At the PBEsol level, a random distribution of Si on the Ru sublattice of RuSi (space group Pm-3m, No. 221) (6.1 defects per 100 lattice sites, i.e. 12% of the Ru sublattice) (remark: many defects may have changed form on relaxing; not fully relaxed) shows a typical nearest-neighbour Ru–Ru separation of 2.90 Å, a typical interatomic distance from ruthenium to the closest silicon atom of 2.46 Å and a typical nearest-neighbour Si–Si separation of 2.59 Å.
At the PBEsol level, amorphous Ru2Al3 (melt-quenched) (remark: a learned potential made the glass) shows a typical nearest Ru–Ru distance of 2.86 Å, a typical nearest-neighbor distance d$_{NN}$ from Ru sites to Al atoms of 2.46 Å and a typical nearest Al–Al distance of 2.61 Å.
According to PBEsol, structurally amorphous Ru$_{20}$Si$_{80}$ (liquid-quenched) (remark: not fully relaxed; a learned potential made the glass) has a typical nearest Ru–Ru distance of 2.95 Å, a typical nearest-neighbor distance d$_{NN}$ from Ru sites to Si atoms of 2.37 Å and a typical nearest Si–Si distance of 2.38 Å.